Formula; Space group; Case; Theory; Remark; Result; measured
Zn₄LaMg₂; I4/mmm, #139; -; optB86b-vdW; -; near-Fermi-level density of states (DOS, window half-width ≈ 0.4 eV) 0.488 states/eV per atom; -
InAu₂Sr; R3̄m, #166; Ge replacing In (GeIn), substituted fraction x = 1/8; DFT-r2SCAN; -; near-Fermi-level density of states (DOS, window half-width ≈ 0.4 eV) 0.445 states/eV per atom; -
RhNiAl2; P4/mmm; -; vdW-DF3-opt1; doubtful: the average over energy may be far from the value at the Fermi level itself, and can even change the other way; near-Fermi-level density of states (DOS, window half-width ≈ 0.4 eV) 0.482 states/eV per atom; -
α-MnS; Fm-3m; -; DFT-r2SCAN; -; "near-Fermi-level density of states (DOS, window half-width ≈ 0.4 eV) 0.154 states/eV per atom; spin polarisation near the Fermi level 56.02 %; polycrystalline shear modulus in the Voigt-Reuss-Hill approximation 45.36 GPa; modulus of elasticity (Hill average) 113.5 GPa; elastic stiffness coefficient c11 131.5 GPa; elastic stiffness coefficient c12 48.15 GPa"; C11 = 143 GPa (NaCl structure), C12 = 74 GPa (NaCl structure)
Ge₉Si₂C; P3m1, #156; Sn replacing Si (SnSi) (site 2 of 2), substituted fraction x = 1/6; HSE12; -; near-Fermi-level density of states (DOS, window half-width ≈ 0.4 eV) 0.045 states/eV per atom; -
RbO₈; C2/m, #12; -; DFT-r2SCAN; doubtful: the average over energy may be far from the value at the Fermi level itself, and can even change the other way; near-Fermi-level density of states (DOS, window half-width ≈ 0.4 eV) 0.382 states/eV per atom; -
PtV₇; Im3̄m, #229; -; DFT-HSE06; -; near-Fermi-level density of states (DOS, window half-width ≈ 0.4 eV) 0.767 states/eV per atom; -
Ca₂SrBa₉; P4/mmm, #123; neutral Ba-on-Ca antisite defect (BaCa), 24-atom host supercell; DFT-r2SCAN; -; near-Fermi-level density of states (DOS, window half-width ≈ 0.4 eV) 1.395 states/eV per atom; -
Pt2AgSn4; R-3m; Sb substituting for Sn (4-fold site), 1 in 16; DFT-r2SCAN; -; near-Fermi-level density of states (DOS, window half-width ≈ 0.4 eV) 0.347 states/eV per atom; -
Ni₂SrGe; P6₃/mmc, #194; neutral Ni vacancy (VNi), 32-atom host supercell; r2SCAN+rVV10; -; near-Fermi-level density of states (DOS, window half-width ≈ 0.4 eV) 0.567 states/eV per atom; -
Pt3Pd4Au; C2/m; neutral Pd-on-Au antisite, 32-atom cell; DFT-r2SCAN; -; near-Fermi-level density of states (DOS, window half-width ≈ 0.4 eV) 1.486 states/eV per atom; -
NbTiBa₂O₆; P4/mmm, #123; -; DFT-PBEsol; -; near-Fermi-level density of states (DOS, window half-width ≈ 0.4 eV) 0.213 states/eV per atom; -